DFT results

formula; space group; case; theory; result; experimental value
Al4TaTi; Amm2, No. 38; Si on the Al site (Si(Al)) (site 4 of 4), substitution level 1/24; GGA-PBEsol; "lattice parameter a 3.951 Å; length of lattice vector b 3.885 Å; lattice constant c 12.19 Å; ⟨d_NN⟩ (dopant site, 12-fold coordination) 2.812 Å; change in average atomic volume -0.475 %"; -
TaAgO3; R-3c, No. 167; -; GGA-PBEsol; "lattice parameter a 5.482 Å; lattice constant c 13.83 Å; crystallographic density D_x 9.323 g/cm^3; average nearest-neighbour interatomic distance 2.068 Å; closest atom–atom distance 1.994 Å"; TaAgO3 (perovskite type): density = 9.244 g/cm³ (X-ray cell volume)
Ba3S2Se; P-6m2, No. 187; La on the Ba site (La(Ba)) (next to 3 S and 3 Se), 16.7% La doping; r²SCAN; "lattice parameter a 4.449 Å; lattice constant c 11.46 Å; ⟨d_NN⟩ (dopant site, 6-fold coordination) 3.050 Å; change in average atomic volume -4.295 %"; -
α-Ta2C; P-3m1, No. 164; -; GGA-PBEsol; "lattice parameter a 3.097 Å; lattice constant c 4.927 Å"; a = 3.097, c = 4.94 Å
ZnCdS2; P3m1, No. 156; I on the S site (I(S)) (next to 1 Cd and 3 Zn), 12.5% I doping; GGA-PBEsol; "lattice parameter a 4.054 Å; lattice constant c 6.624 Å; ⟨d_NN⟩ (dopant site, 4-fold coordination) 2.926 Å; change in average atomic volume 7.602 %"; -
Hg2Cd4S3Se3; P3m1, No. 156; -; r²SCAN; "lattice parameter a 4.266 Å; lattice constant c 20.88 Å"; -
MgZn4O5; Imm2; Fe substituting for Zn (site 1 of 2), 12.5% Fe; GGA-PBEsol; "lattice parameter a 3.241 Å; length of lattice vector b 16.16 Å; lattice constant c 4.528 Å; ⟨d_NN⟩ (dopant site, 4-fold coordination) 1.951 Å; change in average atomic volume 0.522 %"; -
Ti3Cr3C2N4; P3m1; Mn substituting for Cr (site 3 of 3), 11.1% Mn; DFT-LDA; "lattice parameter a 2.925 Å; lattice constant c 13.96 Å; ⟨d_NN⟩ (dopant site, 6-fold coordination) 2.021 Å; change in average atomic volume -0.014 %"; -